We ran r2SCAN+rVV10 on the (0001) surface of LiTaB3 (R-3m) and found that its work function is 3.18 eV.

We ran r2SCAN on Pb2MnO4 (P4_2/mbc) and found that its G is 18 GPa and its tensile modulus is 50 GPa.

We ran a calculation of effective masses (r2SCAN on HSE06's structure, without spin-orbit coupling) on BeSiN2 (Pca2_1) and found that its m*_DOS,e is 0.46 m_e, its hole density-of-states effective mass is 3.15 m_e, its average hole effective mass is 1.87 m_e, its minimum CB to CB+1 separation ΔE_min around the CBM is 0.00 eV, its electron effective mass in the lightest direction is 0.39 m_e and its heaviest principal electron mass is 0.53 m_e.

When BeHfTe (P-3m1) is calculated with r2SCAN+rVV10, the G is 33 GPa and the tensile modulus is 82 GPa.